DFT results

With DD-RSH-CAM+SOC, we obtain for Ca2LaTaO6 (#148) (under 5 GPa) a theoretical direct band gap of 6.891 eV.
With DFT (PBEsol), we obtain for LaYTl2S4 (#10) (remark: without LO-TO splitting) a top zone-centre optical mode of 260 cm⁻¹.